* BaLa4Ti4O15 in P-3c1: r2SCAN meta-GGA shortest Ti–O distance 1.86 Å, shortest La–O distance 2.45 Å, shortest Ba–O distance 2.66 Å
* Ni2AlO2(BO3) in Pbam: r2SCAN+U shortest B–O distance 1.37 Å, shortest Al–O distance 1.87 Å, shortest Ni–O distance 1.98 Å
* MgAg9Al2 in P4/mmm: r2SCAN meta-GGA shortest Ag–Al distance 2.85 Å, minimum Ag–Ag interatomic distance 2.86 Å, shortest Mg–Ag distance 2.89 Å
* ZrNi9In2 in R-3m: r2SCAN meta-GGA minimum Ni–Ni interatomic distance 2.37 Å, shortest Ni–In distance 2.74 Å, shortest Zr–Ni distance 2.77 Å
* LaScMg4 in Cm: r2SCAN meta-GGA minimum Mg–Mg interatomic distance 2.97 Å, shortest La–Mg distance 3.28 Å, shortest Sc–Mg distance 3.28 Å
* Li4CdZnSn2 in P-4m2: r2SCAN meta-GGA minimum Li–Li interatomic distance 2.81 Å, shortest Li–Sn distance 2.81 Å, shortest Li–Zn distance 2.81 Å, shortest Cd–Sn distance 2.92 Å
* Mg8Ir2Pd in Immm: r2SCAN meta-GGA shortest Mg–Ir distance 2.71 Å, minimum Mg–Mg interatomic distance 2.72 Å, shortest Mg–Pd distance 2.82 Å
* MgTa5C6 in C2/m: r2SCAN meta-GGA shortest Ta–C distance 2.21 Å, shortest Mg–C distance 2.24 Å
* CsLiBeI4 in P2_1/m: r2SCAN+rVV10 shortest Be–I distance 2.39 Å, shortest Li–I distance 2.71 Å, shortest Cs–I distance 3.77 Å
* Cs2LiLuSb2 in Ibam: r2SCAN+rVV10 shortest Lu–Sb distance 2.96 Å, shortest Li–Sb distance 3.02 Å, shortest Cs–Sb distance 3.81 Å
* Sc2Ir5Ge in Pbam: r2SCAN meta-GGA shortest Ir–Ge distance 2.58 Å, minimum Ir–Ir interatomic distance 2.70 Å, shortest Sc–Ir distance 2.70 Å
* La4CSe3 in P2/c: r2SCAN+rVV10 shortest La–C distance 2.65 Å, shortest La–Se distance 2.97 Å
* LaPd4CuGa2 in R-3m: r2SCAN meta-GGA shortest Pd–Cu distance 2.52 Å, shortest Pd–Ga distance 2.57 Å, shortest La–Pd distance 3.10 Å
* Cr4Mn in I4/m: r2SCAN meta-GGA minimum Cr–Cr interatomic distance 2.58 Å, shortest Cr–Mn distance 2.60 Å
* SrMgZnGe2 in I-4m2: r2SCAN meta-GGA minimum Ge–Ge interatomic distance 2.56 Å, shortest Mg–Ge distance 2.67 Å, shortest Zn–Ge distance 2.67 Å, shortest Sr–Ge distance 3.38 Å
* La6MnBi2 in P-62m: r2SCAN+rVV10 shortest La–Mn distance 3.11 Å, shortest La–Bi distance 3.40 Å